According to DFT (PBEsol), a neutral missing Mg atom in ZnCd2MgO4 (space group P1) (32-site supercell) (remark: doubtful: it relaxed to a cell whose proportions differ from the given one's by over 8%) has a net spin moment of the cell of 1.984 μB and a largest spin moment on one atom of 0.275 μB.